Simulation summary

r²SCAN+rVV10 predicts that rock-salt calcium telluride has a second-order elastic constant C33 of 96.4 GPa, a second-order elastic constant C44 of 20.8 GPa and a second-order elastic constant C66 of 20.8 GPa. B3LYP gives ScAu2 in I4/mmm an average volume per atom of 19.2 Å³/atom.